According to DFT-PBEsol, HfZrMoAu (F-43m) has a bulk modulus K of 168 GPa.